## (001)-oriented monoclinic HfO2 on amorphous SiO2, Si atom (bonded to 1 H at 1.46 Å and 3 O at 1.60 to 1.66 Å; bonded to the added H; 1.4 Å into the amorphous SiO2 from the interface) at interstitial H (charge -1; 1.5 Å into the amorphous SiO2 from the interface) in a stack
HSE06 ΔSCF results
remark: atoms' shifts narrowly missed their lab check; one small model of the interface; atoms move off their sites; the frozen core made Si's shifts 12% too large in test molecules
EB(Si 2p, with defect) − EB(Si 2p, same atom without defect): -0.98 eV